Simulation summary

Calculations on the aqueous cleavage of the Si-P bond of SiH2(OH)-PH2 (a cluster model of phosphorus-doped silicon) by OH⁻ (3 further explicit waters, etchant at 1 mol/L, associative path) with ωB97M-V/SMD//B3LYP-D4 (remark: this method missed its lab check) yield a gas-phase electronic contribution to ΔG‡ at 25 °C of 44.6 kJ/mol, a continuum solvation contribution to ΔG‡ at 25 °C of 9.7 kJ/mol, a zero-point component ΔE_ZPE of the Gibbs activation energy at 25 °C of -4.6 kJ/mol, a thermal enthalpy correction to ΔG‡ (excluding ZPE) at 25 °C of -4.2 kJ/mol and a −TΔS contribution to ΔG‡ at 25 °C of 11.1 kJ/mol.
With ωB97M-V/SMD//B3LYP-D4, we obtain for the reaction of H3PO4 with Si(NH2)3–NHCH3 (model compound for SiCN) that cleaves the Si–N linkage in aqueous solution (3 further explicit waters, etchant at 1 mol/L, associative path) (remark: this method missed its lab check; probably overstates the barrier, as another protonated group would leave first; ωB97M-V's Si-N barriers are far below those from measured etch rates) a gas-phase electronic contribution to ΔG‡ at 25 °C of 93.7 kJ/mol, a continuum solvation contribution to ΔG‡ at 25 °C of -38.8 kJ/mol, a zero-point component ΔE_ZPE of the Gibbs activation energy at 25 °C of -4.9 kJ/mol, a thermal enthalpy correction to ΔG‡ (excluding ZPE) at 25 °C of 2.2 kJ/mol and a −TΔS contribution to ΔG‡ at 25 °C of -6.0 kJ/mol.
Calculations on the aqueous cleavage of the Si-O bond of Si(CH3)2-O in the ring Si(CH3)2O(SiH2O)2 (a cluster model of a low-k organosilicate) by HF (3 further explicit waters, etchant at 1 mol/L, associative path) with ωB97M-V/SMD//B3LYP-D4 (remark: this method missed its lab check) yield a gas-phase electronic contribution to ΔG‡ at 25 °C of 89.7 kJ/mol, a continuum solvation contribution to ΔG‡ at 25 °C of -58.5 kJ/mol, a zero-point component ΔE_ZPE of the Gibbs activation energy at 25 °C of 7.7 kJ/mol, a thermal enthalpy correction to ΔG‡ (excluding ZPE) at 25 °C of -0.2 kJ/mol and a −TΔS contribution to ΔG‡ at 25 °C of 52.4 kJ/mol.
With ωB97M-V/SMD//B3LYP-D4, we obtain for the aqueous cleavage of the Si-O bond of Si(OSiH3)(OH)2-OSiH3 (a cluster model of SiO2) by H2O2 (keeping its O-O bond) (3 further explicit waters, etchant at 1 mol/L, associative path) (remark: this method missed its lab check) a gas-phase electronic contribution to ΔG‡ at 25 °C of -13.3 kJ/mol, a continuum solvation contribution to ΔG‡ at 25 °C of 30.1 kJ/mol, a zero-point component ΔE_ZPE of the Gibbs activation energy at 25 °C of 3.6 kJ/mol, a thermal enthalpy correction to ΔG‡ (excluding ZPE) at 25 °C of -5.3 kJ/mol and a −TΔS contribution to ΔG‡ at 25 °C of 67.2 kJ/mol.
Calculations on the splitting of the silicon model compound SiH2(OH)-SiH2SiH3 at the Si-Si bond by HF in water (3 further explicit waters, etchant at 1 mol/L, associative path) with ωB97M-V/SMD//B3LYP-D4 (remark: this method missed its lab check) yield a gas-phase electronic contribution to ΔG‡ at 25 °C of 77.9 kJ/mol, a continuum solvation contribution to ΔG‡ at 25 °C of -53.9 kJ/mol, a zero-point component ΔE_ZPE of the Gibbs activation energy at 25 °C of 3.4 kJ/mol, a thermal enthalpy correction to ΔG‡ (excluding ZPE) at 25 °C of -0.1 kJ/mol and a −TΔS contribution to ΔG‡ at 25 °C of 47.6 kJ/mol.
Calculations on Si-Si bond cleavage by aqueous HF in the SiH2(OH)-Si(SiH3)(GeH3)2 cluster model of SiGe (3 further explicit waters, etchant at 1 mol/L, associative path) with ωB97M-V/SMD//B3LYP-D4 (remark: this method missed its lab check) yield a gas-phase electronic contribution to ΔG‡ at 25 °C of 33.9 kJ/mol, a continuum solvation contribution to ΔG‡ at 25 °C of -35.0 kJ/mol, a zero-point component ΔE_ZPE of the Gibbs activation energy at 25 °C of 8.7 kJ/mol, a thermal enthalpy correction to ΔG‡ (excluding ZPE) at 25 °C of -0.7 kJ/mol and a −TΔS contribution to ΔG‡ at 25 °C of 52.6 kJ/mol.
With ωB97M-V/SMD//B3LYP-D4, we obtain for the aqueous cleavage of the Ti-N bond of Ti(OH)3-NHTi(OH)3 (a cluster model of the oxidised surface of a nitride of Ti) by HO2⁻ (keeping its O-O bond) (3 further explicit waters, etchant at 1 mol/L, a path on which the metal first binds the new group) (remark: this method missed its lab check; a lower path may exist; the metal has fewer neighbors than in many solids, so may react far more easily than its film; the metal may hold too few waters; ωB97M-V's barriers on metals are below measured ones; forms with a further bridge, which can be much lower, were left out) a gas-phase electronic contribution to ΔG‡ at 25 °C of 24.1 kJ/mol, a continuum solvation contribution to ΔG‡ at 25 °C of 36.5 kJ/mol, a zero-point component ΔE_ZPE of the Gibbs activation energy at 25 °C of -19.2 kJ/mol, a thermal enthalpy correction to ΔG‡ (excluding ZPE) at 25 °C of 2.0 kJ/mol and a −TΔS contribution to ΔG‡ at 25 °C of -4.7 kJ/mol.
Calculations on the aqueous oxidation of the Ge-Si bond of GeHF2-SiH3 (a cluster model of SiGe) by H2O2 (3 further explicit waters, etchant at 1 mol/L, multistep oxidation) with ωB97M-V/SMD//B3LYP-D4 (remark: this method missed its lab check; ωB97M-V's barriers for Ge and SiGe are far above those from measured etch rates) yield a gas-phase electronic contribution to ΔG‡ at 25 °C of -25.5 kJ/mol, a continuum solvation contribution to ΔG‡ at 25 °C of 52.3 kJ/mol, a zero-point component ΔE_ZPE of the Gibbs activation energy at 25 °C of 3.6 kJ/mol, a thermal enthalpy correction to ΔG‡ (excluding ZPE) at 25 °C of -3.4 kJ/mol and a −TΔS contribution to ΔG‡ at 25 °C of 58.4 kJ/mol.
Calculations on aqueous-phase scission of the germanium–tin bond in GeH3-SnH3 (a molecular model for GeSn) by the OH⁻ ion (3 further explicit waters, etchant at 1 mol/L, direct path with no adduct) with ωB97M-V/SMD//B3LYP-D4 (remark: this method missed its lab check) yield a gas-phase electronic contribution to ΔG‡ at 25 °C of -15.3 kJ/mol, a continuum solvation contribution to ΔG‡ at 25 °C of 76.9 kJ/mol, a zero-point component ΔE_ZPE of the Gibbs activation energy at 25 °C of -3.7 kJ/mol, a thermal enthalpy correction to ΔG‡ (excluding ZPE) at 25 °C of -0.7 kJ/mol and a −TΔS contribution to ΔG‡ at 25 °C of 49.1 kJ/mol.
Calculations on the breaking of the In-O bond in a cluster model of In2O3, In(OH)F(H2O)-OIn(OH)2(H2O), by HF with H3O⁺ participation in the aqueous phase (3 further explicit waters, etchant at 1 mol/L, its parts already together, a path on which the metal first binds the new group) with ωB97M-V/SMD//B3LYP-D4 (remark: this method missed its lab check; the metal has fewer neighbors than in many solids, so may react far more easily than its film; the metal may hold too few waters; ωB97M-V's barriers on metals are below measured ones; forms with a further bridge, which can be much lower, were left out) yield a gas-phase electronic contribution to ΔG‡ at 25 °C of 30.7 kJ/mol, a continuum solvation contribution to ΔG‡ at 25 °C of 18.4 kJ/mol, a zero-point component ΔE_ZPE of the Gibbs activation energy at 25 °C of -3.1 kJ/mol, a thermal enthalpy correction to ΔG‡ (excluding ZPE) at 25 °C of -3.0 kJ/mol and a −TΔS contribution to ΔG‡ at 25 °C of 5.4 kJ/mol.
With ωB97M-V/SMD//B3LYP-D4, we obtain for the aqueous Si-Si bond oxidation reaction Si(OH)3-SiH3 + HOCl (cluster model of silicon) (3 further explicit waters, etchant at 1 mol/L, one-step oxidation) (remark: this method missed its lab check) a gas-phase electronic contribution to ΔG‡ at 25 °C of 20.2 kJ/mol, a continuum solvation contribution to ΔG‡ at 25 °C of 0.6 kJ/mol, a zero-point component ΔE_ZPE of the Gibbs activation energy at 25 °C of 0.2 kJ/mol, a thermal enthalpy correction to ΔG‡ (excluding ZPE) at 25 °C of -2.3 kJ/mol and a −TΔS contribution to ΔG‡ at 25 °C of 56.8 kJ/mol.
With ωB97M-V/SMD//B3LYP-D4, we obtain for the aqueous cleavage of the Si-H bond of SiH(SiH3)2-H (a cluster model of silicon) by HF2⁻ (3 further explicit waters, etchant at 1 mol/L, associative path) (remark: this method missed its lab check) a gas-phase electronic contribution to ΔG‡ at 25 °C of -31.0 kJ/mol, a continuum solvation contribution to ΔG‡ at 25 °C of 57.1 kJ/mol, a zero-point component ΔE_ZPE of the Gibbs activation energy at 25 °C of 1.1 kJ/mol, a thermal enthalpy correction to ΔG‡ (excluding ZPE) at 25 °C of 1.7 kJ/mol and a −TΔS contribution to ΔG‡ at 25 °C of 47.8 kJ/mol.